Calculated properties

[CCSD(T)//ωB97X-D3(BJ)] gas-phase dissociation GaCl2(NEtMe) → GaCl2 + NEtMe (remark: not checked against measurements): BDE at 0 K = 3.32 eV
[PBE0-D3(BJ)//ωB97X-D3(BJ)] gas-phase dissociation Zr(OMe)3(OSiMe3) → Zr(OMe)2(OSiMe3) + OCH3 (remark: not checked against measurements): BDE at 0 K = 4.69 eV
[ωB97M-V//ωB97X-D3(BJ)] gas-phase dissociation Cu(nacnac)(SMe2) → Cu(nacnac) + Me2S, nacnac: N,N'-dimethyl-2,4-pentanediiminato (remark: not checked against measurements): BDE at 0 K = 0.94 eV
[CCSD(T)//ωB97X-D3(BJ)] Ru(CO)3 + NH3 dissociation channel of the isolated Ru(CO)3(NH3) molecule (remark: not checked against measurements; some of this molecule's thresholds have a large triples correction): BDE at 0 K = 1.50 eV
[B2GP-PLYP-D3(BJ)//ωB97X-D3(BJ)] gas-phase dissociation LaCl2(NEt2) → LaCl2 + NEt2 (remark: not checked against measurements): BDE at 0 K = 3.77 eV
[ωB97M-V//ωB97X-D3(BJ)] the gas-phase dissociation NbCl5(PMe3) → NbCl4(PMe3) + Cl (remark: not checked against measurements): BDE at 0 K = 2.82 eV
[ωB97M-V//ωB97X-D3(BJ)] gas-phase dissociation Nb(O)HEt2 → NbHEt2 + O (remark: not checked against measurements): BDE at 0 K = 7.64 eV
[CCSD(T)//ωB97X-D3(BJ)] gas-phase dissociation BMe2(NEt2) → BMe2 + NEt2 (remark: not checked against measurements): BDE at 0 K = 5.33 eV
[ωB97M-V//ωB97X-D3(BJ)] gas-phase dissociation PtCpMe3 → PtCpMe2 + CH3 (remark: not checked against measurements): BDE at 0 K = 2.21 eV
[CCSD(T)//ωB97X-D3(BJ)] gas-phase bond fission of ZrCl4(OH2) yielding ZrCl3(OH2) + Cl (remark: not checked against measurements): BDE at 0 K = 4.76 eV
[r²SCAN-D4//ωB97X-D3(BJ)] the gas-phase dissociation BMe3(thf) → BMe3 + THF, thf: tetrahydrofuran (remark: not checked against measurements): BDE at 0 K = 0.26 eV
[B2GP-PLYP-D3(BJ)//ωB97X-D3(BJ)] gas-phase dissociation Hf(NHMe)(NMe2)3 → Hf(NMe2)3 + NHMe (remark: not checked against measurements): BDE at 0 K = 4.35 eV
[r²SCAN-D4//ωB97X-D3(BJ)] gas-phase bond fission of WCl5(NiPr2) yielding WCl4(NiPr2) + Cl (remark: not checked against measurements): BDE at 0 K = 2.21 eV
[r²SCAN-D4//ωB97X-D3(BJ)] gas-phase dissociation Pt(NH2)(acac) → Pt(acac) + NH2, acac: acetylacetonato (remark: not checked against measurements): BDE at 0 K = 3.76 eV
[CCSD(T)//ωB97X-D3(BJ)] gas-phase bond fission of TaF4(NH2) yielding TaF3(NH2) + F (remark: not checked against measurements): BDE at 0 K = 6.29 eV
[B2GP-PLYP-D3(BJ)//ωB97X-D3(BJ)] gas-phase dissociation Co(MeCp)(C4H6) → Co(C4H6) + MeCp, ligand: butadiene (remark: not checked against measurements; the double hybrid and the other functionals disagree; a ground state's spin is unsure): BDE at 0 K = 5.47 eV
[r²SCAN-D4//ωB97X-D3(BJ)] the gas-phase dissociation Ti(NEt2)4 → Ti(NEt2)3 + NEt2 (remark: not checked against measurements): BDE at 0 K = 3.21 eV